Computed values

formula & symmetry & case & theory & computed bandgap [eV] \\
\hline
NbSi4GeC4 & Cm & - & HSE06 hybrid DFT & 0.00 \\
hexagonal RbSbZn & P6$_3$/mmc & - & HSE06 hybrid DFT & 1.21 \\
Ca6SnO8 & Fm-3m & on the lattice of Cd6SnO8 & LDA+U & 3.37 \\
cubic Ca$_3$F$_8$Pb & Pm$\bar{3}$m & -0.8% isotropic strain within the (001) plane & HSE06 hybrid DFT & 6.43 \\